{"compound": "RuFrF6", "space_group": "R-3m", "system": "neutral Cu at an interstitial site (Cu(i)), 24-atom supercell, elemental reference states", "method": "hybrid DFT (HSE06)", "defect formation energy [eV]": -0.45}